Calculated properties

alpha-Ta<sub>2</sub>C, external pressure of 9 GPa by rev-vdW-DF2 -> frequency of the lowest Γ-point optical mode (negative values denote imaginary frequencies) 134.0 1/cm